Simulation summary

1. Ti2Al5 (C2/m), (100) surface, 5.7 Å film: HSE theoretical VBM–CBM gap 0.00 eV
2. Ga-III: HISS theoretical VBM–CBM gap 0.00 eV [measured: Ga (Cmce): band gap 0 eV (a metal, no gap)]
3. BaMgSeSO₈ (R3, No. 146): v2-sregTM theoretical VBM–CBM gap 4.54 eV
4. HfTi₂Si₂ (P4/mbm, No. 127), (101) facet, 10.5 Å slab: r2SCAN+SOC theoretical VBM–CBM gap 0.00 eV
5. Sr2PtZn (P21/m), (100) surface, 11.5 Å film: HSE12 theoretical VBM–CBM gap 0.00 eV
6. ScZnIn₂, thin (001)-oriented layer, t_film ≈ 7 Å, surface ∥ parent {0001}_hex, Hg replacing the outermost In: HSE theoretical VBM–CBM gap 0.00 eV
7. Mg₂TaN₃ (Cmc2₁, No. 36), (100) facet, 10.1 Å slab: HSE theoretical VBM–CBM gap 3.76 eV
8. VCo2Si3 (R3m), (11-20) surface, 3.7 Å film: HSE theoretical VBM–CBM gap 0.00 eV
9. KZnSb (P6̄m2, No. 187): HSE theoretical VBM–CBM gap 1.11 eV
10. Sc6Zn5Sn (Cmmm), (010) surface, 14.2 Å film: HSE theoretical VBM–CBM gap 0.00 eV
11. ScCuO₂, thin (112̄0)-oriented layer, around 10 Å in thickness: HSEsol theoretical VBM–CBM gap 3.57 eV
12. Zr₃PdPt₃As₄ (Cm, No. 8): HISS theoretical VBM–CBM gap 1.35 eV
13. Ti₆AsPO (Cm, No. 8): mBEEF theoretical VBM–CBM gap 0.00 eV
14. IrAuSn₄ (P4/mmm, No. 123), (101) facet, 7.5 Å slab: HSE theoretical VBM–CBM gap 0.00 eV
15. Ta5Au (Cmmm), (100) surface, 5.1 Å film: HISS theoretical VBM–CBM gap 0.00 eV
16. TiVWMn (F4̄3m, No. 216): HSE theoretical VBM–CBM gap 0.00 eV